DFT results

Crystal, System, Method, Density of states within about 0.2 eV of the Fermi level [states/eV per atom]
1T-PtSe₂, (0001) plane strained biaxially by -4.5%, LDA, 0.252